Computed values

Within PBE0-D3(BJ), gaseous Hf(NMe2)4(thf) (thf: tetrahydrofuran) is found to have a closest Hf-N separation between the central atom and its ligands of 2.051 Å, a largest Hf-N separation between central Hf and a ligand N of 2.064 Å, an interatomic distance between the central hafnium atom and the oxygen atom of the ligand of 2.464 Å, a q_IAO of the central Hf of 1.37 e and a central-atom Hf charge from Bader charge analysis of 2.50 e.